We ran rev-vdW-DF2 on the atomic O adsorbate on the Ru(10-10) slab (10 O adatoms per cell (14.4 nm⁻²), the most weakly bound one in its preferred site while the rest remain adsorbed) (remark: metastable, as a structure with a displaced host atom lies lower) and found that its height of O above the clean surface's top atoms is 0.50 Å, its distance from O to the nearest Ru is 1.84 Å, its distance from O to the nearest other O of the layer is 2.36 Å and its Bader charge of O is -0.77 e.